DFT results

formula	symmetry	functional	result
trigonal K3AgCo2Cl8	P-3m1	r2SCAN+U+rVV10 shifted to the HSE06 gap	refractive index in the long-wavelength limit 1.69; clamped-ion dielectric permittivity ε(∞) 2.84; n at 589 nm 1.72; optical birefringence (λ → ∞) 0.036; birefringence at a wavelength of 589 nm 0.037; V-number 32
hexagonal Tm8CoIn3	P6_3mc	r²SCAN	average volume per atom 26 Å3/atom
rhombohedral ordered HgTe0.8S0.2	R3m	HSE06	calculated Eg 0.0 eV
orthorhombic Nb3In	Cmcm	r²SCAN	Nb 4d contribution to N(EF) in states per eV per Nb atom 0.63; In 5s contribution to N(EF) in states per eV per In atom 0.019; In 5p contribution to N(EF) in states per eV per In atom 0.22
tetragonal ThFe4Al8	I4/mmm	r²SCAN	N(EF) 0.49 per eV per atom
rhombohedral CaMgSe2	R-3m	r²SCAN	Mg quadrupolar coupling constant CQ (absolute value) 0.689 MHz; highest Mg NQR frequency 0.207 MHz; Se-site Vzz -1.18 ×10²¹ V/m²; asymmetry parameter of the electric field gradient at Se 0.00
monoclinic Ba3Rh2Sn4	C2/m	r²SCAN	CIE L* 72; colour parameter a* 1; CIELAB b* 4; chroma C* 4
triclinic C6H11N2O4P	P-1	r2SCAN+rVV10	electron density-of-states effective mass 7.0 m_0; effective DOS Nc (T = 300 K) 4.6e+20 cm^-3; splitting between the lowest and second-lowest conduction bands 0.05 eV; mh* 12 m_0; hole density-of-states effective mass 10 m_0; 300 K effective density of valence-band states NV 8e+20 cm^-3
CrGeOS	Amm2	r2SCAN+rVV10	Ge–O nearest-neighbor distance 2.03 Å; Cr–O nearest-neighbor distance 2.05 Å; Cr–S nearest-neighbor distance 2.44 Å
tetragonal Ba2Ag4GaSn3	P-4m2	r²SCAN	ρλ product along the least favorable axis 23.7 ×10⁻¹⁶ Ω m²
triclinic SrVO3	P-1	r2SCAN+U	first-order pressure coefficient of the electronic gap 1.8 meV/GPa; calculated band-gap deformation potential dE_g/d ln V -0.11 eV; calculated logarithmic volume derivative of the minimum direct bandgap -0.11 eV; volume scaling exponent of the magnetic moment 0.07; modulus of hydrostatic compression 62.6 GPa
triclinic C10H18CuN4O14P4	P-1	HSE06	calculated minimum direct band gap 3.93 eV